DFT results

- KBa₂CrNbReO₉ (No. 156), transition: Curie: r2SCAN linear response mean-field Curie temperature by linear response 496 K, Curie-Weiss temperature by linear response 496 K, magnon bandwidth by linear response 158 meV